Simulation summary

Within PET-OMat-S (machine-learned potential), the (11-20) ScVC2 surface [R-3m] (7.7 Å slab) is found to have a surface energy γ of 2.40 J m⁻².

Within rigid-ion Morse (force field), the (100) surface plane of ZrTiO4 (zirconium titanate) [C2/m] (10.3 Å slab) is found to have a surface energy γ of 1.63 J m⁻².

the (001) B31 nickel monosilicide surface (11.2 Å slab) was studied in optB88-vdW, where its surface energy γ equals 2.05 J m⁻².

Within PET-OMat-S (machine-learned potential), the (10-10) surface of AlCu [R-3m] (6.3 Å film) is found to have a surface energy γ of 1.05 J m⁻².

the (100) AlGaN2 surface [P-4m2] (14.1 Å slab) was studied in PBE (remark: doubtful: it includes the strain energy of another functional's geometry), where its surface energy γ equals 2.00 J m⁻².

The (001) surface of Ti2MoSi6 [C222] (12.9 Å film) was studied in PET-OMat-S (machine-learned potential), where its surface energy γ equals 1.71 J m⁻².

the (11-20) K4SeTe surface [R-3m] (11.1 Å slab) was studied in MACE-MPA-0 (machine-learned potential), where its surface energy γ equals 0.23 J m⁻².

the (001) WMo2 surface [Fmmm] (6.7 Å slab) was studied in EAM (force field), where its surface energy γ equals 2.06 J m⁻².

The (100) surface of Al5NP4 [Imm2] (5.6 Å film) was studied in PBE, where its surface energy γ equals 0.90 J m⁻².

Within PBE, the (11-20) surface of wurtzite GaP [P63mc] (9.7 Å film) is found to have a surface energy γ of 0.66 J m⁻². In the lab, GaP (F-43m) shows a surface energy of 2 J/m² (single crystal, (111) face, indentation bend fracture).

the (11-20) Ga3P2Sb surface [P3m1] (4.0 Å slab) was studied in LDA, where its surface energy γ equals 0.61 J m⁻².

Within LDA, the (11-20) surface of NaCrSe2 [R-3m] (3.8 Å film) (remark: doubtful: it includes the strain energy of another functional's geometry) is found to have a surface energy γ of 0.65 J m⁻².

the (111) AgSn2 surface [Fm-3m] (11.8 Å slab) was studied in PET-OMat-S (machine-learned potential), where its surface energy γ equals 0.34 J m⁻².

the (10-10) BaTaS3 surface [P6_3/mmc] (5.9 Å slab) was studied in PBEsol, where its surface energy γ equals 0.31 J m⁻².

the (110) CoFe surface [Pm-3m] (11.6 Å slab) was studied in PET-OMat-S (machine-learned potential), where its surface energy γ equals 2.31 J m⁻².

Within PBEsol, the (001) surface plane of Na3AsS4 (sodium thioarsenate) [P-42_1c] (7.2 Å slab) (remark: doubtful: it includes the strain energy of another functional's geometry) is found to have a surface energy γ of 0.30 J m⁻².